HISS predicts that an O dangling bond (backed by one Si) with added H near the interface of SiO2 on Si(110) (model 2) (in the amorphous SiO2, 3.6 Å away from interface 2) (remark: one site in one model; a lower structure may be missing; the same calculation in HSE06 missed its lab check) has an energy gained on binding a free hydrogen atom when the Fermi level lies at the valence band maximum of silicon of 5.50 eV, a binding energy relative to an isolated H atom with the Fermi level at Si midgap (positive = bound) of 4.79 eV and a binding energy relative to an isolated H atom with the Fermi level at the Si conduction band minimum (positive = bound) of 4.09 eV.

harmonic transition-state theory on rev-vdW-DF2 predicts that the reaction WCl6* + Si* → WCl5* + SiCl* on Si-terminated tetragonal WSi2(112) precovered with 14.5 Si per nm² (1.24 nm² cell) (remark: this method missed its lab check on clean surfaces' barriers; the layer rearranges into a lower form than its reference; an adsorbed state may be short-lived; the surface itself rearranges; the search may have missed a lower arrangement of the layer) has a log10(kf/s⁻¹) at 200 °C, per site at unit coverages of 2.2, a log10(kf/s⁻¹) at 300 °C, per site at unit coverages of 4.1 and a log10(kf/s⁻¹) at 400 °C, per site at unit coverages of 5.4.

HSE06-D3(BJ)//r²SCAN+rVV10 predicts that the etch step (*Si)2SiBr2 + H(g) → (*Si)SiHBr2 + *Si• (H• breaking the Si-Si back bond; once the site has reacted with 1 Br2) on Si(100)-(2×1), with one Br on each dimer atom (1.18 nm² cell) (remark: not checked against measurements; includes the strain of a crowded layer; one ligand starts as a bridge to another atom; other bonds change too) has a ΔE_rxn (separated reactants → product, most favourable site found) of -2.18 eV.

r²SCAN+rVV10//rev-vdW-DF2 predicts that CH3CH(CH3)OH adsorbed on Ru(0001) precovered with 2,4-dimethylpentadienyl at 1.3 per nm² (1.59 nm² cell, dmpd: 2,4-dimethylpentadienyl) (remark: the same calculation in rev-vdW-DF2 missed its lab check on clean surfaces) has an adsorbate binding energy (negative = attractive) of -0.93 eV.

r²SCAN+rVV10 gives originally adsorbate-free diamond(100) with rows of non-buckled dimers in 2×1 order, with 2.0 Cl nm⁻² added by adsorption (A = 1.01 nm² per surface cell) (remark: r2SCAN+rVV10's magnetism here may be an artefact; this method missed its lab check on level shifts) a ΔE_vac vs. the unmodified surface (referenced to the potential deep in the slab) of 0.08 eV.

optB88-vdW//rev-vdW-DF2 predicts that (CH3)3CNH2 adsorbed on the Ir(111) surface precovered with 6.8 × 10^14 Cl atoms/cm² (lateral cell area: 1.03 nm²) (remark: the same calculation in rev-vdW-DF2 missed its lab check on clean surfaces) has an adsorbate binding energy (negative = attractive) of -1.58 eV and an E_ads − E_ads(clean surface), positive if weaker of 0.04 eV.

r²SCAN+rVV10 predicts that a single Ni adatom on a free-standing WSe2 (2H) monolayer at 2% biaxial compression has a stable charge state at midgap Fermi level of 0.00 e.

harmonic transition-state theory on r²SCAN+rVV10//rev-vdW-DF2 predicts that the reaction NiCp(NO)* → Ni(Cp)* + NO* on Si-terminated NiSi2(111) precovered with 7.8 Cl per nm² (1.15 nm² cell) (remark: the same calculation in rev-vdW-DF2 missed its lab check on clean surfaces' barriers; the surface itself rearranges; the layer rearranges into a higher form than its reference, and a lower one may exist; any barrier to entering the layer is left out; only an estimate, as no saddle converged; may be too fast, as any rise to the separated fragments isn't counted) has a log10 of the unblocked reaction probability per gas-surface encounter at 300 °C (no blocking by the layer) of -10.1.